Calculated properties

Ga5PtU(001) (space group P4/mmm, No. 123), half a layer of Pt termination above 2 Ga
functional: r²SCAN
workfunction: 4.34 eV

Mn5Sn7(100) (space group I4mm, No. 107), 2 Sn termination above Mn
functional: r²SCAN
workfunction: 4.28 eV